Simulation summary

| formula | symmetry | theory | C44 [GPa] | polycrystalline Poisson's ratio ν (Hill average) | v_L (polycrystal) [km s⁻¹] | transverse acoustic velocity v_T in polycrystalline form [km s⁻¹] | Debye characteristic temperature from elastic data [K] |
|---|---|---|---|---|---|---|---|
| Ta2Ru5Co | #123 | PET-OMat-S (machine-learned potential) | 153.0 | 0.325 | 5.473 | 2.789 | 382.6 |